Calculated properties

1. Al₂PAs [#156], (112̄0) surface, 9.8 Å film: PET-MAD-S 1.6 (machine-learned potential) E_surf 0.82 J/m^2
2. WMoC [P21/c], (001) surface, 6.0 Å film: PET-MAD-S 1.6 (machine-learned potential) E_surf 3.29 J/m^2
3. Zn₂SnSiO₆ [#146]: GGA-PBEsol compression modulus 216 GPa
4. SbBiSeTe₂ [#160], free-standing 2D crystal, 1 layer: HSE06@PBE (remark: doubtful) electron affinity χ 4.13 eV
5. AlNbO₄ [#65], (010) surface, 9.7 Å film: HSE calculated Eg 2.89 eV
6. 4H-SnS₂, free-standing 2D crystal, 1 layer: PBE+D3(BJ) ionization potential (IP) 6.76 eV; vs experiment: SnS2 (P-3m1): ionisation energy 6.44 eV (single crystal, 300 K, slight surface contamination, possible band bending, XPS)
7. rhombohedral GaLaO₃: GGA-PBEsol calculated Eg 3.70 eV; vs experiment: GaLaO3 (orthorhombic perovskite, Pnma): band gap 4.4 eV
8. α-NaS: PET-OMat-S (machine-learned potential) formation energy -0.84 eV atom⁻¹; vs experiment: formation enthalpy -48.1 kcal/mol (298 K)
9. ZrTiSi₄ [#22], Ta(Zr), 1 in 6: SCAN (remark: doubtful: it includes the strain energy of another functional's geometry) substitution energy E_sub 0.10 eV
10. Li₅NCl₂ [#166], Si(N), 1 in 4: PBE0 (remark: doubtful) calculated largest energy gap near the Fermi level 0.716 eV, net spin magnetization integrated over the cell 1 μ_B
11. Zn₃S₂Se [#156], (112̄0) surface, 7.7 Å film: PET-OMAD-S (machine-learned potential) E_surf 0.44 J/m^2
12. ZrTiGe₂Si₂ [#5], Al(Si) (14-fold site), 1 in 12: r²SCAN mean density of states in a window of roughly ±0.4 eV centred on EF 0.355 states/eV per atom
13. In3Al2P3As2 [R3m]: GGA-PBE (remark: without LO-TO splitting) maximum zone-center phonon frequency (no LO-TO splitting) 419 cm-1
14. GeSe, neutral V(Se) in a sheet, 36-atom cell: GGA-PBE (remark: doubtful) ionization potential (IP) 4.41 eV
15. LaY₄N₅ [#166]: HSE06+D3(BJ)-ATM calculated minimum direct band gap 1.304 eV
16. WMnAs [#129], (100) surface, 5.7 Å film: GGA-PBE (remark: doubtful) E_surf 1.80 J/m^2